DFT results

| compound | space group | case | theory | result |
|---|---|---|---|---|
| AgRuAu2 | I-4m2 | - | OFR2 | total magnetic moment per atom 0.5 μB/atom |
| SrRhSn | P4/nmm | +3% uniaxial strain along [110], other dimensions held | HSE | mean density of states in a window of roughly ±0.2 eV centred on EF 0.670 states/eV per atom; strain energy per atom 8.536 meV per atom; axial stress under uniaxial loading (tensile positive) 2.516 GPa |